According to PET-OMAD-S (machine-learned potential), the Ba-Mg-Ga compound BaMgGa3 in I-4m2, #119 has a lowest zone-center optical phonon frequency (negative if imaginary) of 65.31 cm-1.